Simulation summary

r2SCAN and r2SCAN+rVV10 run on tetragonal ordered Mg0.25Cd0.25Zn0.5Se (space group I-42m) finished: low-frequency dielectric constant = 8.8
r2SCAN+U run on Mg2NiO4 (space group Imma) finished: low-frequency dielectric constant = 9.8
r2SCAN and r2SCAN+rVV10 run on monoclinic SnHPO3 (space group Cc) finished: low-frequency dielectric constant = 9.2
r2SCAN+U and HSE06 run on triclinic FeGe(BO3)2 (space group P-1) finished: low-frequency dielectric constant = 8.7
DFT-r2SCAN run on monoclinic MgH4C4O6 (space group C2/c) finished: low-frequency dielectric constant = 4.1
r2SCAN and r2SCAN+rVV10 run on rhombohedral ordered MgSe0.75S0.25 (space group R3m) finished: low-frequency dielectric constant = 6.5
r2SCAN and HSE06 run on monoclinic GdMoO4Cl (space group C2/m) finished: low-frequency dielectric constant = 9.2
r2SCAN+U and HSE06 run on 8H-BaMnO3 (space group P63/mmc) finished: low-frequency dielectric constant = 23.0
DFT-r2SCAN run on tetragonal Ge3O4 (space group P4_2/mbc) finished: low-frequency dielectric constant = 14.5
DFT-r2SCAN run on orthorhombic BaY2MgO5 (space group Immm) finished: low-frequency dielectric constant = 22.8
DFT-r2SCAN run on hexagonal Ca(OH)Cl (space group P6_3mc) finished: low-frequency dielectric constant = 6.7
DFT-r2SCAN run on monoclinic BiAuO2 (space group P2_1/m) finished: low-frequency dielectric constant = 26.8
r2SCAN+U and HSE06 run on monoclinic Y2NiCoO6 (space group P2_1/c) finished: low-frequency dielectric constant = 16.9
r2SCAN and r2SCAN+rVV10 run on rhombohedral RbSmTe2 (space group R-3m) finished: low-frequency dielectric constant = 12.2
r2SCAN+rVV10 and PBEsol+U run on tetragonal RbMnSb (space group P4/nmm) finished: low-frequency dielectric constant = 11.0
DFT-r2SCAN run on monoclinic Sr6Sc2Al4O15 (space group C2) finished: low-frequency dielectric constant = 16.0